Calculations on an O atom (bonded to 4 Zn at 1.94 to 2.08 Å) in amorphous In-Zn-O with In:Zn = 1:3 (pristine structure from quench run 1) with HSE06 on r2SCAN geometries (remark: such values missed their lab check; a learned potential made the glass; the sign means little, as η is near 1) yield a ¹⁷O quadrupolar coupling constant C_Q of -1.41 MHz.

Calculations on an O atom (bonded to 1 In and 2 Ga; 3.51 Å from the defect) at an O vacancy holding one H (charge +1; as H on metal; the missing O was bonded to 3 In; nearest metals In at 1.9 Å, In at 2.1 Å, In at 2.1 Å, Zn at 3.2 Å and Zn at 3.4 Å) in reduced-density amorphous InGaZnO₄ (ρ = 4.75 g cm⁻³) with r²SCAN (remark: such values missed their lab check; a learned potential made the glass) yield a ¹⁷O quadrupolar coupling constant C_Q of 5.26 MHz and an electric field gradient asymmetry parameter of 0.29.